Calculated properties

crystal; space group; system; theory; remark; result
4H-SiC; P6_3mc; substitutional Rh on the Si site, 4H polytype, charge -2, spin 3/2, on the hexagonal site of Si, about C3v symmetry, nucleus: Si with 4 C at 1.83 to 1.90 Å, 3.08 Å from the atom with the most spin, mean of 3 alike; r2SCAN on HSE06 geometries; -; net spin within the atom's Voronoi cell 0.035 electrons
m-HfO2; -; Ca-Li pair (Ca_{Hf}–Li_{i}), charge 0, spin 1/2, about C1 symmetry, nucleus: Hf with 7 O at 2.07 to 2.17 Å, 2.07 Å from the atom with the most spin; HSE06; this charge is never the stable one; "net spin within the atom's Voronoi cell -0.019 electrons; s-projected spin magnetization within the atom's PAW sphere -0.001 electrons; integrated p spin density inside the atomic PAW sphere -0.001 electrons; d-orbital spin population in the atom's PAW sphere -0.019 electrons"
diamond cubic Si; -; Sn-Cu pair (Sn_{Si}–Cu_{i}), charge 0, spin 1/2, about C2v symmetry, nucleus: Cu with 9 Si at 2.44 to 2.79 Å and 1 Sn at 2.77 Å, part of the defect and with the most spin; HSE06; probably depends on the cell's size; "net spin within the atom's Voronoi cell 0.102 electrons; s-projected spin magnetization within the atom's PAW sphere 0.050 electrons; integrated p spin density inside the atomic PAW sphere 0.003 electrons; d-orbital spin population in the atom's PAW sphere -0.008 electrons"
HfZrO4; Pc; La on Hf's site next to Ti on Hf's site, polar orthorhombic phase, Hf and Zr in alternate (001) planes, charge 0, spin 1/2, about C1 symmetry, nucleus: La with 8 O at 2.21 to 3.00 Å, part of the defect, 4.7 Å from the atom with the most spin; DD-PBE0 on HSE06 geometries; a lower, rearranged state exists; net spin within the atom's Voronoi cell 0.006 electrons
monoclinic ZrO2; -; Cl-H pair (Cl_{O}–H_{i}), charge -1, spin 1/2, on the O site with 3 Zr at a mean 2.09 Å, about C1 symmetry, nucleus: Zr with 7 O at 2.05 to 2.28 Å, 3.17 Å from the atom with the most spin; PBEsol on HSE06 geometries; -; net spin within the atom's Voronoi cell 0.120 electrons